Calculated properties

| Formula | Symmetry | Functional | Remark | Result |
|---|---|---|---|---|
| GdNO5H2 | P2_1 | r²SCAN+rVV10 | - | elastic stiffness constant C11 91.3 GPa; elastic stiffness constant C12 48.6 GPa; elastic stiffness constant C13 22.2 GPa; elastic stiffness constant C22 129 GPa; elastic stiffness constant C23 43.0 GPa; elastic stiffness constant C33 110 GPa |
| NbP4O12 | C2/c | r²SCAN | - | elastic stiffness constant C44 49.2 GPa; elastic stiffness constant C55 42.7 GPa; elastic stiffness constant C66 25.4 GPa; elastic stiffness constant C15 44.6 GPa; elastic stiffness constant C25 -2.3 GPa; elastic stiffness constant C35 5.2 GPa |
| Mn2Si2O7 | C2/m | r²SCAN+U | elastically unstable | elastic stiffness constant C46 54.5 GPa |
| In2AgMg6 | P-62m | r²SCAN | - | elastic stiffness constant C11 94.9 GPa; elastic stiffness constant C12 30.3 GPa; elastic stiffness constant C13 34.3 GPa; elastic stiffness constant C33 60.5 GPa; elastic stiffness constant C44 15.1 GPa |
| CuMg4Ba | Pmma | r²SCAN | - | elastic stiffness constant C11 52.6 GPa; elastic stiffness constant C12 25.2 GPa; elastic stiffness constant C13 20.0 GPa; elastic stiffness constant C22 45.3 GPa; elastic stiffness constant C23 22.2 GPa; elastic stiffness constant C33 35.9 GPa |
| VSb3(PO4)6 | P1 | r²SCAN+U | - | elastic stiffness constant C44 59.0 GPa; elastic stiffness constant C55 57.4 GPa; elastic stiffness constant C66 57.1 GPa; elastic stiffness constant C14 -7.6 GPa; elastic stiffness constant C15 -0.6 GPa; elastic stiffness constant C16 0.5 GPa |
| BaRu2Xe5F22 | Fmmm | r²SCAN | - | elastic stiffness constant C44 8.6 GPa; elastic stiffness constant C55 9.4 GPa; elastic stiffness constant C66 -0.1 GPa |
| GeTa2O6 | Cc | r²SCAN | - | elastic stiffness constant C46 14.6 GPa |
| C12H24Si3 | Fdd2 | r²SCAN+rVV10 | - | elastic stiffness constant C11 14.3 GPa; elastic stiffness constant C12 6.1 GPa; elastic stiffness constant C13 8.0 GPa; elastic stiffness constant C22 9.5 GPa; elastic stiffness constant C23 7.2 GPa; elastic stiffness constant C33 14.9 GPa |
| MgTeO3·6H2O | R3 | r²SCAN+rVV10 | - | elastic stiffness constant C15 -2.4 GPa |
| ordered TiGe1.5Si0.5 | Pmma | r²SCAN | - | elastic stiffness constant C44 80.8 GPa; elastic stiffness constant C55 96.5 GPa; elastic stiffness constant C66 109 GPa |
| Co3VTi2 | P-3m1 | r²SCAN | - | elastic stiffness constant C11 289 GPa; elastic stiffness constant C12 126 GPa; elastic stiffness constant C13 107 GPa; elastic stiffness constant C33 301 GPa; elastic stiffness constant C44 82.3 GPa; elastic stiffness constant C14 9.7 GPa |
| YPt2Cu2 | I4/mmm | r²SCAN | - | elastic stiffness constant C11 164 GPa; elastic stiffness constant C12 114 GPa; elastic stiffness constant C13 130 GPa; elastic stiffness constant C33 216 GPa; elastic stiffness constant C44 34.9 GPa; elastic stiffness constant C66 48.0 GPa |
| In3Zn8La3 | Immm | r²SCAN | - | elastic stiffness constant C44 44.5 GPa; elastic stiffness constant C55 37.5 GPa; elastic stiffness constant C66 49.1 GPa |
| Pt8Sr2P | Amm2 | r²SCAN | - | elastic stiffness constant C11 275 GPa; elastic stiffness constant C12 124 GPa; elastic stiffness constant C13 121 GPa; elastic stiffness constant C22 203 GPa; elastic stiffness constant C23 112 GPa; elastic stiffness constant C33 236 GPa |
| Al2GeS4 | C2/m | r²SCAN | - | elastic stiffness constant C44 29.4 GPa; elastic stiffness constant C55 39.9 GPa; elastic stiffness constant C66 50.9 GPa; elastic stiffness constant C15 6.0 GPa; elastic stiffness constant C25 -14.9 GPa; elastic stiffness constant C35 -9.8 GPa |
| strontiohurlbutite (SrBe2P2O8) | - | r²SCAN | - | elastic stiffness constant C11 170 GPa; elastic stiffness constant C12 57.9 GPa; elastic stiffness constant C13 66.8 GPa; elastic stiffness constant C22 189 GPa; elastic stiffness constant C23 45.0 GPa; elastic stiffness constant C33 99.6 GPa |
| Mo2HfO8 | P-31c | r²SCAN+rVV10 | - | elastic stiffness constant C11 97.0 GPa; elastic stiffness constant C12 40.4 GPa; elastic stiffness constant C13 21.0 GPa; elastic stiffness constant C33 28.5 GPa; elastic stiffness constant C44 15.8 GPa; elastic stiffness constant C15 -2.8 GPa |
| InZrHfSc | P4/nmm | r²SCAN | - | elastic stiffness constant C11 132 GPa; elastic stiffness constant C12 78.1 GPa; elastic stiffness constant C13 61.8 GPa; elastic stiffness constant C33 125 GPa; elastic stiffness constant C44 51.8 GPa; elastic stiffness constant C66 74.5 GPa |
| Be2Si2AsP3 | C2 | r²SCAN | - | elastic stiffness constant C11 194 GPa; elastic stiffness constant C12 58.7 GPa; elastic stiffness constant C13 37.8 GPa; elastic stiffness constant C22 169 GPa; elastic stiffness constant C23 58.4 GPa; elastic stiffness constant C33 189 GPa |
| Sc6Sb2As3Te | C2/m | r²SCAN | - | elastic stiffness constant C44 73.2 GPa; elastic stiffness constant C55 45.2 GPa; elastic stiffness constant C66 42.9 GPa; elastic stiffness constant C15 13.7 GPa; elastic stiffness constant C25 -8.9 GPa; elastic stiffness constant C35 -6.8 GPa |
| A15 IrCr3 | - | r²SCAN | - | elastic stiffness constant C11 350 GPa; elastic stiffness constant C12 78.9 GPa; elastic stiffness constant C44 91.1 GPa |
| Ba8AuGa2 | C2/m | r²SCAN | - | elastic stiffness constant C11 21.4 GPa; elastic stiffness constant C12 11.9 GPa; elastic stiffness constant C13 10.8 GPa; elastic stiffness constant C22 28.0 GPa; elastic stiffness constant C23 10.4 GPa; elastic stiffness constant C33 23.9 GPa |
| In4CuZr5 | P4/mmm | r²SCAN | - | elastic stiffness constant C11 167 GPa; elastic stiffness constant C12 60.3 GPa; elastic stiffness constant C13 82.5 GPa; elastic stiffness constant C33 151 GPa; elastic stiffness constant C44 70.4 GPa; elastic stiffness constant C66 38.3 GPa |
| GaZn4Ba2 | P2_1/m | r²SCAN | - | elastic stiffness constant C11 47.5 GPa; elastic stiffness constant C12 32.9 GPa; elastic stiffness constant C13 17.4 GPa; elastic stiffness constant C22 51.4 GPa; elastic stiffness constant C23 23.0 GPa; elastic stiffness constant C33 61.7 GPa |
| Sc2Ag3YS6 | C2/m | r²SCAN | - | elastic stiffness constant C11 158 GPa; elastic stiffness constant C12 37.9 GPa; elastic stiffness constant C13 51.6 GPa; elastic stiffness constant C22 94.2 GPa; elastic stiffness constant C23 27.4 GPa; elastic stiffness constant C33 66.2 GPa |
| Sc5Te8 | C2/m | r²SCAN+rVV10 | - | elastic stiffness constant C11 55.8 GPa; elastic stiffness constant C12 29.2 GPa; elastic stiffness constant C13 27.8 GPa; elastic stiffness constant C22 63.8 GPa; elastic stiffness constant C23 25.6 GPa; elastic stiffness constant C33 66.6 GPa |
| PdAuTeO6 | C2/c | r²SCAN | - | elastic stiffness constant C44 32.3 GPa; elastic stiffness constant C55 32.9 GPa; elastic stiffness constant C66 65.0 GPa; elastic stiffness constant C15 17.0 GPa; elastic stiffness constant C25 2.3 GPa; elastic stiffness constant C35 15.2 GPa |
| Y6As3PSe2 | C2/m | r²SCAN | - | elastic stiffness constant C46 -9.5 GPa |
| C18H13NO | C2/c | r²SCAN+rVV10 | - | elastic stiffness constant C44 2.5 GPa; elastic stiffness constant C55 2.6 GPa; elastic stiffness constant C66 7.0 GPa; elastic stiffness constant C15 -4.2 GPa; elastic stiffness constant C25 0.2 GPa; elastic stiffness constant C35 2.3 GPa |
| Mo2PuNaO8 | I-4 | r²SCAN | - | elastic stiffness constant C16 15.7 GPa |
| Pd8BaAs4 | I4/m | r²SCAN | - | elastic stiffness constant C11 143 GPa; elastic stiffness constant C12 113 GPa; elastic stiffness constant C13 92.8 GPa; elastic stiffness constant C33 139 GPa; elastic stiffness constant C44 34.5 GPa; elastic stiffness constant C66 26.3 GPa |